{"compound": "BaCaAlAu2", "space_group": "I-4m2, No. 119", "method": "MS2", "remark": "doubtful: it includes the strain energy of another functional's geometry", "formation energy per atom [eV atom⁻¹]": -0.51}
{"compound": "Al6AsPS4", "space_group": "C2/m, No. 12", "method": "r2SCAN+SOC", "formation energy per atom [eV atom⁻¹]": -0.57}